DFT results

CaMg2AsN [C2/m] by GGA-PBE -> mean N–neighbor distance (4 nearest neighbors) 2.157 Å, mean As–neighbor distance (4 nearest neighbors) 2.750 Å
Hf3S4Se2 [C2/m] by rev-vdW-DF2 -> hole effective mass (harmonic mean over directions) 0.303 m_0
SnGe4SeTe4 [Cm] by GGA-PBEsol -> computed max. energy gap near E_F 0.358 eV, computed energy separation between the highest filled and lowest empty states 0.358 eV
LiBiCl4 [C2/m] by PBE+D3(BJ) -> average interlayer distance d 5.890 Å
Ge6Si [C2/m], neutral Ge monovacancy (V_Ge) (site 5 of 6), 42-atom cell by PBE0 (remark: doubtful) -> total spin moment per cell 1.993 μB
TiN(001) slab, 8.4 Å film by GGA-PBEsol -> vacuum work function 2.83 eV [measured: TiN (Fm-3m): work function = 3.74 eV]
thortveitite-type In2Si2O7, neutral O monovacancy (V_O) (site 1 of 3), 33-atom cell, from the pure elements by GGA-PBEsol (remark: doubtful: it includes the strain energy of another functional's geometry) -> energy of formation 5.03 eV
CdO(001) slab [Fm-3m], 14.1 Å film by r²SCAN -> IP 4.98 eV
Si2GeO6 [C222] by HSEsol (remark: doubtful: it includes the strain energy of another functional's geometry) -> energy relative to the composition-weighted average of SiO2 and GeO2 in their P6222 forms 2.796 meV per atom
TaAl(010) slab [Cmmm], 14.8 Å film by r²SCAN -> density of electronic states g(E) within roughly 0.2 eV on either side of the Fermi level 0.472 states/eV per atom
ordered Hf0.5Zr0.5O2 [Pc] by MACE-MPA-0 (machine-learned potential) -> E_f -3.63 eV atom⁻¹
WMoSi4 [C2/m], (110) surface, 5.9 Å film by PET-MAD-S 1.6 (machine-learned potential) -> specific surface energy 2.36 J/m^2
TiTaNbC3 [Imm2] by GGA-PBE -> density of electronic states g(E) within roughly 0.2 eV on either side of the Fermi level 0.316 states/eV per atom
Ru2Co3AgAl6 [P-3m1] by WC -> density of electronic states g(E) within roughly 0.4 eV on either side of the Fermi level 0.523 states/eV per atom, near-E_F spin polarization -0.77 %, highest spin moment of any atom 0.099 μB
GeBiSbTe4 [P2/m], two-dimensional structure, 2 layers by rev-vdW-DF2 -> IP 4.88 eV
AlCu, (001)-oriented film, about 13 Å thick (on the ordered crystal's own axes), with Au for the outermost Cu by r²SCAN -> density of electronic states g(E) within roughly 0.2 eV on either side of the Fermi level 0.275 states/eV per atom
Cd6Te4SSe [Cm] by PET-OMat-S (machine-learned potential) -> E_f -0.50 eV atom⁻¹
SrCaPBr [P4/mmm] by GGA-PBE (remark: doubtful: so small a gap may close between the k-points) -> computed band gap E_g 0.04 eV
wurtzite ZnS [P63mc], neutral H interstitial, under -0.5% of biaxial strain in the (0001) plane, 36-atom cell by PBE+D4 (remark: doubtful: the moment doesn't fit the electron count, so bands are partly filled on this k-mesh) -> total spin moment per cell 0.750 μB, highest spin moment of any atom 0.166 μB
Hg3ZnSe2Te2 [Cm] by WC -> computed band gap E_g 0.00 eV
LuScS2 [P4/mmm] by GGA-PBE -> V/N 18.7 A^3/atom
Sb2SeTe2 [R3m], two-dimensional structure, 1 layer by optB88-vdW -> E_f -0.09 eV atom⁻¹
HfTiO4 [I-4m2], Nb substituting for Ti, 1 in 5 by GGA-PBEsol -> substitution energy 1.33 eV
ZrMo3Te8 [Pm], substitutional Fe on the Mo site (Fe_Mo) (site 2 of 3), 1 in 6 by rVV10 -> substitution energy 0.82 eV